First-principles data

Compound  System  Method  Remark  ¹¹B nuclear quadrupole coupling eQV_zz/h [MHz]  Asymmetry parameter η
c-boron nitride  magnesium substituting for boron (Mg_B), charge 0, spin 1/2, about C3v symmetry, nucleus: B with 4 N at 1.50 to 1.59 Å, 3.23 Å from the atom with the most spin, mean of 6 alike  HSE06  the sign means little, as η is near 1  -0.58  0.96